With RPBE at r2SCAN's lattice, we obtain for the F_N–Sn_Ga pair in wurtzite GaN [P6_3mc] (charge +1, C1 but nearly Cs symmetry, atom: the defect's F, with 3 Ga as neighbours) a highest single-atom vibrational wavenumber with all other atoms frozen of 339 cm^-1.

With HSE06 on r2SCAN geometries, we obtain for an O atom (bonded to 2 Ga and 1 Zn; 3.33 Å from the defect) at an O vacancy holding two H (charge +2; as one H on metal and a hydroxyl; the missing O was bonded to 2 Ga and 1 Zn; nearest metals Ga at 1.9 Å, Ga at 2.2 Å, Zn at 2.6 Å, Ga at 3.0 Å and Ga at 3.6 Å) in In-Ga-Zn oxide (amorphous, 1:4:1 metal atomic ratio) (remark: such values missed their lab check; a learned potential made the glass) a nuclear quadrupole coupling constant C_Q of ¹⁷O of 5.90 MHz.

With r2SCAN ΔSCF on r2SCAN+rVV10 geometries, we obtain for a surface Mo atom (bonded to 10 Mo, and to Br of the adsorbate; level with the adsorbate-free surface's top heavy atom; one of 9 alike) beside reacted SiBr4 (split into BrSi (on Mo) and 3 × Br (on Mo)) on bare Mo(110) surface (coverage 0.89 per nm²) (remark: its lab check passed, but had no case like this; other products may be lower) a Mo 3d5/2 core-level binding energy (CLBE, Fermi-level reference, aligned to one measured peak) of 227.74 eV, a XPS chemical shift of Mo 3d5/2 from the substrate component of -0.16 eV, a Mo 3d5/2 initial-state shift vs. the substrate line of -0.05 eV and a Mo 3d5/2 XPS shift due to final-state effects, measured from the substrate's own peak of -0.11 eV.

Calculations on an ordered monolayer of the amine C12H27N (R-NH2 → RNH2*, R = dodecyl) on clean platinum (111) surface with optB88-vdW on rev-vdW-DF2 geometries (remark: not checked against measurements; a small difference, which magnifies errors) yield a reaction energy ΔEr per molecule inserted into the monolayer (from 3.75 to 4.28 molecules/nm², negative if downhill) of -1.3 eV and a reaction energy ΔEr per molecule inserted into the monolayer (from 4.28 to 5.00 molecules/nm², negative if downhill) of -1.8 eV.

Calculations on wurtzite-type ZnO containing In at 8.33% of cation sites and charge-balancing cation vacancies at 4.17% of cation sites (stress-free, one quasi-random Zn42In4O48 cell, single domain) with r2SCAN+rVV10 yield an electronic (clamped-ion) part of the piezoelectric coefficient e33 of -0.58 C m⁻², a relaxed-ion minus clamped-ion piezoelectric constant e33 of 2.49 C m⁻² and a clamped-ion elastic constant C33 of 289 GPa.

With TASK on r2SCAN geometries, we obtain for Si3Ge (P-4m2) with Bi on 0.521% of the Si sites (1.9×10²⁰ cm⁻³) (ordered alloy, periodic array of neutral dopants, site beside 2 Si and 2 Ge, at the undoped r2SCAN lattice, site symmetry mm2, no spin-orbit coupling) (remark: the same calculation in HSE06 missed its lab check; another form is close in energy, and other methods may prefer it; the sampled k-points may miss some valleys) an optical effective mass for the same electron doping modelled by a uniform neutralising background instead of dopants of 0.445 mₑ and a bare free-carrier plasmon energy of the impurity-free host with the same number of added electrons in jellium of 0.764 eV.

Calculations on the gas-phase oxidative addition of HBr to PtCl2(CO) to form PtHBrCl2(CO) with ωB97X-D3(BJ) yield an activation entropy at 298 K and 1 bar relative to the separated reactants on the singlet surface of -145.1 J/(mol K) and a zero-point energy correction to the activation enthalpy from separated reactants (singlet pathway) of 1.6 kJ mol⁻¹.

With PBEsol ΔSCF on HSE06 geometries, we obtain for a Hf atom (bonded to 8 O at 2.09 to 2.75 Å; 1.8 Å from the defect's centre; 1.2 Å into the amorphous HfO2 from the interface) at an O vacancy (charge +2; 1.9 Å into the amorphous HfO2 from the interface) in a stack of amorphous HfO2 on amorphous InGaZnO4 (remark: atoms' shifts narrowly missed their lab check; one small model of the interface; includes a wider rearrangement of the stack; atoms move off their sites; the defect has rebonded away from its first site; the frozen core made Hf's shifts 21% too large in test molecules) a Hf 4f BE shift (reference: mean peak position inside the amorphous HfO2, defect absent) of 0.36 eV, a Hf 4f ΔBE (initial-state part, ref. mean BE inside a-HfO2 without the defect) of 0.43 eV and a Hf 4f final-state shift, referenced to the mean peak position in the interior of the pristine amorphous HfO2 of -0.07 eV.

Calculations on the Mg_Si–F_i pair in 4H-SiC [P6_3mc] (4H polytype, charge +1, spin 1, on the quasi-cubic site of Si, about Cs symmetry, nucleus: Si with 4 C at 1.85 to 1.89 Å, 1.85 Å from the atom with the most spin, mean of 2 alike, the lower in isotropic coupling's size of 2 such) with DD-PBE0 on HSE06 geometries (remark: the isotropic part lacks core polarization) yield a ²⁹Si isotropic hf coupling (Axx + Ayy + Azz)/3 of 12.2 MHz and a ²⁹Si dipolar hyperfine coupling T (A∥ = a_iso + 2T) of -0.12 MHz.

Calculations on one impact of a neutral 25 eV H atom on amorphous SiO2 (1.4 free OH nm⁻²) (incident along the normal, on a line that passes 0.34 Å from O 0.6 Å below the top and 1.46 Å from Si 1.2 Å below the top, slab at 0 K, depths below the host's highest atom, negative above it) with r2SCAN molecular dynamics (remark: one trajectory, not a mean; a learned potential made the glass) yield an Ek(slab) after 0.1 fs of 0.00 eV, an Ek(slab) after 1 fs of 0.00 eV, an Ek(slab) after 2 fs of 0.00 eV, an Ek(slab) after 2.9 fs of 0.00 eV, an Ek(slab) after 3.8 fs of 0.49 eV and an Ek(slab) after 4.1 fs of 1.60 eV.

Calculations on Pd_Pb in tetragonal PbTiO3 [P4mm] with r2SCAN with HSE06 band edges + a polaron self-interaction correction (remark: less sure for a partly filled d or f shell; the host's gap is unsure) yield a (0/+) thermodynamic transition level above the valence band edge of 0.36 eV and a (0/+) thermodynamic transition level below the conduction band edge of 2.69 eV.

Calculations on Cu_Ge in diamond-cubic Ge (at the measured lattice, charge -1, spin 1, about C3v symmetry, nucleus: Cu with 4 Ge at 2.31 to 2.35 Å, part of the defect and with the most spin) with PBEsol on HSE06 geometries (remark: transition-metal guests' couplings missed their lab check; the ground state is unsure; probably depends on the cell's size; sensitive to the k-mesh; much of the isotropic part may be the PAW potential's error; rough, as it's sensitive to the k-mesh; the orbital term is left out, and may be large) yield a ⁶³Cu isotropic hyperfine constant of -9.06 MHz.